Within r2SCAN-D4//ωB97X-D3(BJ), the gas-phase dissociative ionization e⁻ + SiFI3 → SiFI2⁺ + I + 2 e⁻ (remark: not checked against measurements) is found to have a thermochemical threshold at 0 K of 10.54 eV.